DFT results

* rutile TiO2 supercell (8 formula units) with 1 Mg and 1 W substituting for Ti atoms, minimum-energy configuration among those examined, no residual stress, sp. gr. P1, rutile parent-cell axes (a ≤ b): PBEsol on r²SCAN+rVV10 geometries (remark: not checked against measurements) ⟨Z*aa⟩ of Mg 2.21 e, mean Mg BEC along b 2.17 e, Born effective charge along c averaged over all Mg ions 2.74 e, ⟨Z*aa⟩ of O -2.88 e, mean O BEC along b -2.88 e, Born effective charge along c averaged over all O ions -3.18 e
* tetragonal P42/nmc HfO2 with Gd substituting 6.25% of the cation sites and charge-compensating vacancies on 1.56% of the O sites, +2% biaxial strain relative to the polar phase's (111) plane, lowest-energy orientation for this phase, one Hf30Gd2O63 SQS cell: r²SCAN (remark: not checked against measurements; the tetragonal cell is distorted, and is tetragonal only on average) shortest lattice parameter of the pseudocubic cell 5.112 Å, intermediate pseudo-cubic cell parameter 5.117 Å, longest edge of the pseudocubic cell 5.230 Å
* polar orthorhombic (Pca21) ZrO2 with B on 12.5% of the cation sites and compensating vacancies on 3.12% of the O sites, stress-free, one quasi-random Zr28B4O62 cell, single domain, axis 1 the long one and 3 along the polarization as counted from fluorite: r²SCAN+rVV10 (remark: not checked against measurements; the polar phase is strongly distorted) d33 -1.4 pm/V, d31 -2.1 pm/V, d32 -1.0 pm/V, d15 -2.5 pm/V, d24 7.4 pm/V, d33,f (clamped film, along c) -2.34 pm/V
* amorphous In-Ga-Zn oxide (In:Ga:Zn = 2:2:1), H atom (neighbours Zn at 1.66 Å (which has 4 O), Ga at 1.92 Å (4 O); nearest O at 2.10 and 2.51 Å) with the most spin in its sphere at interstitial H (charge 0; as H on metal; nearest metals Zn at 1.7 Å, Ga at 1.9 Å, In at 2.9 Å, Ga at 3.1 Å and In at 3.1 Å): LAK on r²SCAN geometries (remark: a learned potential made the glass; the structure isn't a minimum in HSE06; this form is never the stable one in HSE06) ¹H Fermi contact hyperfine coupling 630 MHz, weakest principal hyperfine coupling to the hydrogen-1 nucleus 626 MHz, ¹H A-tensor principal value (middle by absolute value) 629 MHz, ¹H HFCC (largest-magnitude principal component) 634 MHz
* α-cristobalite SiO2(101) with 4.9 single Si-OH groups per nm², reaction O-H* + RuCp2 → O-Ru(C5H5)* + CpH (first ligand exchange), 1.63 nm² surface cell: transition-state theory on HSE06-D3(BJ)//r²SCAN+rVV10 (remark: r2SCAN+rVV10 missed its lab check on barriers; the products lie above the transition state) log10 k (s⁻¹) for barrier crossing from the adsorbed state, 100 °C -14.6, log10 k (s⁻¹) for barrier crossing from the adsorbed state, 200 °C -8.9, log10 k (s⁻¹) for barrier crossing from the adsorbed state, 300 °C -5.1, log10 k (s⁻¹) for barrier crossing from the adsorbed state, 400 °C -2.5
* β-Si3N4(0001) slab carrying 6.0 OH and 6.0 NH surface groups per nm², reaction O-H* + HfCp2Me2 → O-Hf(C5H5)Me2* + CpH (HfCp2Me2 = bis(cyclopentadienyl)dimethylhafnium), 10 Pa gas pressure, 1.50 nm² cell: transition-state theory on optB88-vdW//r²SCAN+rVV10 (remark: r2SCAN+rVV10 missed its lab check on sticking probabilities; the slab has a lower form; with estimated vibrations) log10 of net reaction events per site per second at 150 °C, disregarding competing reactions -11.2, log10 of net reaction events per site per second at 250 °C, disregarding competing reactions -9.4, log10 of net reaction events per site per second at 350 °C, disregarding competing reactions -8.2, log10 of net reaction events per site per second at 450 °C, disregarding competing reactions -7.3
* wurtzite Al0.250In0.750N, 180° domain wall, (11-20) wall plane, armchair polarity-inversion boundary, single sample of random alloy occupancy over 240 sites: LDA on r²SCAN+rVV10 geometries (remark: not checked against measurements) γDW 269 mJ/m², average activation energy per unit wall area for moving a flat domain wall by one step 267 mJ/m²
* As1 Ni1 Rh1 (No. 129), r²SCAN geometry: r²SCAN with spin–orbit coupling + Boltzmann transport with a constant relaxation time (remark: the same calculation in r2SCAN missed its lab check on Hall coefficients for a constant mean free path) low-field Hall coefficient R0 for H ∥ a at T = 295 K -3.76 ×10⁻¹⁰ m³/C, ordinary Hall coefficient R0 in the low-field limit (T = 295 K, H ∥ c, negative for electrons) 2.38 ×10⁻¹⁰ m³/C, ordinary Hall coefficient R0 in the weak-field limit at 295 K, averaged over directions (negative for electron-like carriers) -1.71 ×10⁻¹⁰ m³/C
* the reaction SiOCH(CH2N(CH3)2)(CH3)* → dmap* + Si* on Ni/Si-terminated NiSi(111) precovered with 7.8 O per nm², 1.16 nm² cell, dmap: 1-dimethylamino-2-propoxide: RPBE//rev-vdW-DF2 (remark: not checked against measurements; the surface itself rearranges; the layer rearranges into a lower form than its reference; the layer has a lower arrangement that the search missed; the search may have missed a lower arrangement of the layer) ΔE_rxn (species adsorbed separately) -0.47 eV
* GaN(0001) 2×2 (N adatoms, H-covered), reaction B(C2H5)3(g) + H* → B(C2H5)2* + C2H6(g) (exchange with a surface group; the molecule's C atom bonds to the surface group's H atom, and the rest of the molecule stays on the surface) at a surface N adatom, 1.05 nm² surface cell: transition-state theory on r²SCAN+rVV10 (remark: not checked against measurements; a higher saddle may lie on the way) base-10 logarithm of the rate constant (s⁻¹) at 700 °C, with an intermediate as the initial state 5.3, base-10 logarithm of the rate constant (s⁻¹) at 900 °C, with an intermediate as the initial state 6.7, base-10 logarithm of the rate constant (s⁻¹) at 1100 °C, with an intermediate as the initial state 7.6
* N at the Σ11 (332)[1-10] symmetric tilt grain boundary in bcc Mo, one solute atom per 0.93 nm²: r²SCAN (remark: not checked against measurements) ΔE_seg,FS from interstitial bulk Mo, minimum-energy site on either fracture surface, negative if bound -2.40 eV
* CO⁺ formation by elimination of neutral YCl3 from gas-phase YCl3(CO)⁺: ωB97M-V//ωB97X-D3(BJ) (remark: not checked against measurements) reaction energy for dissociation at 0 K 4.41 eV
* substrate-free Hf0.5Zr0.5O2 film with a thickness of 5 cation layers, cut parallel to the (111) plane of the polar Pca21 crystal, polar axis c, Hf and Zr in alternate planes, in-plane lattice relaxed, with areas as cut, bare: r²SCAN+rVV10 (remark: not checked against measurements) out-of-plane distance between metal-ion layers 1 and 2, numbered from the positively poled face 2.990 Å, out-of-plane distance between metal-ion layers 2 and 3, numbered from the positively poled face 3.000 Å, out-of-plane distance between metal-ion layers 3 and 4, numbered from the positively poled face 3.000 Å, out-of-plane distance between metal-ion layers 4 and 5, numbered from the positively poled face 2.989 Å
* Ti-N cleavage by F⁻(aq) in Ti(OH)3-NHTi(OH)3 (oxidized Ti nitride surface, cluster model), extra explicit waters: 3, etchant: 1 M, path: new group binds to the metal first: r²SCAN-D4/SMD//B3LYP-D4 (remark: this method missed its lab check; the change with temperature is unreliable; the metal has fewer neighbors than in many solids, so may react far more easily than its film; the metal may hold too few waters; ωB97M-V's barriers on metals are below measured ones; forms with a further bridge, which can be much lower, were left out) per-bond log10 TST rate (rate in s⁻¹) for 1 M etchant at T = 80 °C 10.4
* amorphous HfO2 with 6.7 OH per nm², reaction O-H* + RuCp2 → O-Ru(C5H5)* + CpH (RuCp2 = bis(cyclopentadienyl)ruthenium), 1.19 nm² cell: ωB97M-V//r²SCAN+rVV10 (remark: r2SCAN+rVV10 missed its lab check on barriers; one patch of a glass that a learned potential made) Ea from the adsorbed state 2.46 eV, transition-state energy relative to the separated reactants 1.30 eV
* InGaZnO4 (amorphous, 6.9 surface OH per nm²), F atom (bonded to W, and to In of the surface; one of 2 alike) of intact adsorbed WF6, θ = 0.86 nm⁻²: r²SCAN+rVV10 (remark: one small patch, and a learned potential made the glass; the surface is metastable, as it has a lower form; a bond of the surface opens) d(F–W) 2.06 Å, F–In bond length to the surface 2.20 Å, height along the surface normal, measured from the adsorbate-free slab's topmost heavy atom 0.2 Å
* interstitial H2 in amorphous In-Zn-O (In:Zn = 1:3), mean over near-void sites: HSE (remark: a learned potential made the glass; not checked against measurements) lowest single-hop barrier for H2 dissociation into a metal-bound H and a hydroxyl in charge state 0 0.37 eV, lowest single-hop migration barrier of H2 in charge state 0 0.88 eV
* 4H-SiC (P63mc), vacancy on C's site, 4H polytype, quasi-cubic (k) C site, charge +2, no free-carrier scattering, averaged over directions: PBEsol (partly with r²SCAN force constants) + T-matrix and Boltzmann transport (remark: the same calculation in r2SCAN missed its lab check on dopants that give free carriers; the defect's scattering is probably a little low; rough, as it's largely extrapolated to long waves; from a small supercell, whose images affect the defect strongly; a lower structure may have been missed; this charge state may not be the stable one) κL at 300 K with 1 × 10²¹ defects/cm³ 68.4 W m⁻¹ K⁻¹
* reaction SiH2OC(CH3)(CHC(CH3)(O))* → acac* + SiH2* on Sc/Si-terminated ScSi(010) (axes c < a < b), acac: acetylacetonate: rev-vdW-DF2 (remark: this method missed its lab check; the program warned about an electronic state) barrier height from the adsorbed reactant to the transition state 0.35 eV
* bare cobalt(0001), reaction MoCl5 → MoCl4* + Cl* at a full inhibitor layer of bis(dimethylamino)dimethylsilane (bound by SiMe2(NMe2)2 → SiC6H17N2* + ½ H2; 0.7 per nm²), 10 Pa gas pressure, 1.47 nm² cell: transition-state theory on rev-vdW-DF2//r²SCAN+rVV10 (remark: not checked against measurements; its electronic state is in doubt; other bonds change too; with estimated vibrations) log10 of net reaction events per site per second at 250 °C, disregarding competing reactions 4.1, log10 of net reaction events per site per second at 400 °C, disregarding competing reactions 4.1, log10 of net reaction events per site per second at 550 °C, disregarding competing reactions 4.0
* Bi2 Pd3 S2 (No. 12), crystal structure from r²SCAN, lattice constants ordered c < b < a: PBEsol + Boltzmann transport with a constant relaxation time (remark: the same calculation in r2SCAN missed its lab check on Hall coefficients for a constant mean free path; so anisotropic that a polycrystal's value can lie far from the mean) ordinary Hall coefficient R0 in the weak-field limit at 295 K, averaged over directions (negative for electron-like carriers) 4.32 ×10⁻¹⁰ m³/C
* the reactant complex of the gas-phase ligand exchange Ru(C2H5)Cp(CO)2 + AlI3 → RuCpI(CO)2 + Al(C2H5)I2, singlet: ωB97X-D3(BJ) d(Al–C) for the bond formed by the reaction 4.82 Å, Mayer bond order of the Al–C bond formed in the reaction 0.00
* W native oxide, modeled as a-WO3 with 4.1 OH/nm², reaction O-H* + MoO2Cl2 → O-MoO2Cl* + HCl, 1.46 nm² supercell: HSE06-D3(BJ)//r²SCAN+rVV10 (remark: not checked against measurements; one patch of a glass that a learned potential made) net reaction energy with reactants and products at infinite separation and the surface annealed -0.28 eV
* gas-phase ion-pair formation e⁻ + chd → C6H7⁺ (SMILES [CH]1C=CC=CC1) + H⁻ + e⁻, parent molecule: 1,3-cyclohexadiene: ωB97M-V//ωB97X-D3(BJ) (remark: not checked against measurements) thermochemical reaction threshold ΔE(0 K) 9.07 eV
* a shorted capacitor of tetragonal (P4mm) BaTiO3 (001) between RuO2-ended SrRuO3(001) electrodes, 17 cation planes thick, ending in BaO, cubic perovskite SrRuO3 strained to fit the film, abrupt single-domain model, with Sr in place of all the outermost cations at its top interface: RPBE on r²SCAN+rVV10 geometries (remark: not checked against measurements) energy difference between polarization states (up minus down) -0.07 J m-2
* Pd1 Sr1 Tl2 (No. 63), DFT-r2SCAN optimised structure, a0 < c0 < b0: LAK ρλ along the a axis at constant λ 13.0 ×10⁻¹⁶ Ω m², b-axis ρ₀λ figure of merit in the constant-mean-free-path approximation 18.3 ×10⁻¹⁶ Ω m², ρ₀λ product along c (constant mean free path approximation) 17.1 ×10⁻¹⁶ Ω m², ρλ (constant λ, from direction-averaged σ) 15.8 ×10⁻¹⁶ Ω m²
* clean C54-TiSi2(001) surface, reaction MoO2Cl2 → MoO2Cl* + Cl* at a full inhibitor layer of ethanol (bound by EtOH → C2H5O* + H*; 5.1 per nm²), less one molecule per cell,, 10 Pa gas pressure, 1.57 nm² cell: transition-state theory on rev-vdW-DF2//r²SCAN+rVV10 (remark: not checked against measurements; an unconfirmed saddle; other bonds change too; the inhibitors move aside, over an unknown barrier; the slab has a lower form; with estimated vibrations) Arrhenius Ea of the reaction from the adsorbed state at 400 °C 0.64 eV, log k (base 10, k in s⁻¹) for the surface reaction from the adsorbed state at 400 °C 8.4, log10 of the rate constant of the reverse reaction in s⁻¹ at 400 °C 3.6, log10 of the site-normalized forward reaction rate in s⁻¹ at 400 °C, treating the reaction as irreversible 4.1
* gas-phase reaction ScCp2(NMe2) → ScCp2 + NMe2: CCSD(T)//PBE0-D3(BJ) (remark: not checked against measurements) ΔH_diss(298 K) of the bond 338.3 kJ mol⁻¹
* Zn0.67Mg0.33O (wurtzite), Ti content 2.08% of cation sites, compensating cation vacancies 2.08% of cation sites, zero stress, single Zn30Mg16TiO48 SQS, lowest-energy unconstrained switching path found, 48 f.u. reversed: HSE06 on r²SCAN+rVV10 geometries (remark: not checked against measurements) ΔEsw (switching barrier) 43.6 meV per formula unit
* amorphous In-Ga oxide (In:Ga = 3:1), O atom (neighbours Ga at 1.91 Å (which has 5 O), In at 2.09 Å (5 O), In at 2.35 Å (6 O), In at 2.40 Å (6 O); 2.88 Å from the defect) at an O vacancy (charge +2; the missing O was bonded to 2 In and 1 Ga; nearest metals In at 2.1 Å, Ga at 2.4 Å, In at 2.8 Å, In at 3.1 Å and In at 3.5 Å), 1 eV broadening, energy scale calibrated to ZnO's measured peak: r²SCAN with a full core hole (remark: not checked against measurements; a learned potential made the glass; includes a lasting rearrangement of the glass) peak absorption cross section at the oxygen K edge (1st peak out of 5) 0.91 Mb, peak absorption cross section at the oxygen K edge (2nd peak out of 5) 0.93 Mb, O K-edge XAS peak height (absolute cross section, 3rd of 5 peaks) 0.67 Mb, O K-edge XAS intensity at the top of peak 4 of 5 (as a cross section) 0.54 Mb, O K-edge XAS intensity at the top of peak 5 of 5 (as a cross section) 0.35 Mb
* V_O with NH added, near the amorphous SiO2/amorphous InGaZnO4 interface, d_int = 1.2 Å (in a-InGaZnO4, from interface #2): r²SCAN (remark: one site in one model; one charge is only metastable; the glass itself may hold the carrier; the same calculation in HSE06 missed its lab check) E(+1/0) − EV, with EV of amorphous InGaZnO4 -0.44 eV
* MgO(100) (clean surface), etch step *OH + *OH → *O + H2O(g) (H2O forming from OH and a neighbouring OH; once the site has reacted with 2 HF), 1.41 nm² surface cell: rev-vdW-DF2//r²SCAN+rVV10 (remark: not checked against measurements; a better way to the gas may need less; a higher saddle may lie on the way; the initial surface may have a lower form; the saddle covers only a later part of the step) overall barrier height (greatest energy of any state above any preceding one, desorption steps included) 1.42 eV